Computed values

[WC] TaNbV2O10 (space group No. 6), -0.5% biaxial strain in the (100) plane: m_h* (harmonic average over directions) = 3.823 m_e
[GFN1-xTB (tight binding)] AlGaAs2 (space group No. 156): atomic volume = 22.8 Å³/atom
[HSE06@PBE] HfZr3S8 (space group P1), -2.4% uniaxial strain along [100]: theoretical min. direct gap = 1.963 eV
[PBEsol] In2AlN3 (space group No. 44): d_max from Al to its first coordination shell = 1.948 Å
[LDA] Cu2SiO4 (space group I41/amd): theoretical E_g = 0.00 eV
[Tersoff (force field)] Ge5Si (space group P3m1), +2% biaxial strain in the (0001) plane, other dimensions held: lowest optical phonon frequency at Γ (imaginary shown as negative) = 91.01 cm-1
[PBEsol] SnWO5 (space group Cm), -0.75% biaxial strain in the (001) plane: atomic volume = 12.6 Å³/atom
[PBE] LiBiBr4, sheet, -0.5% biaxial strain in its plane: CBM depth below vacuum = 4.53 eV
[PBEsol] MnFePd6 (space group No. 225), -1.5% biaxial strain in the (001) plane: magnetic moment per atom = 1.12 Bohr magnetons per atom
[PBEsol] Sr2TiSnO6 (space group No. 123), at 2 GPa: theoretical min. direct gap = 2.340 eV
[EAM (force field)] dhcp aluminium, +0.75% shear strain between [1-100] and [11-20]: lowest optical phonon frequency at Γ (imaginary shown as negative) = 74.50 cm-1
[PET-OMAD-S (machine-learned potential)] Pb3Ge2Sn (space group No. 156): G_H = 11.57 GPa, E_Hill = 31.45 GPa, single-crystal elastic constant C11 = 52.22 GPa, single-crystal elastic constant C12 = 28.23 GPa, single-crystal elastic constant C13 = 27.98 GPa, single-crystal elastic constant C33 = 63.32 GPa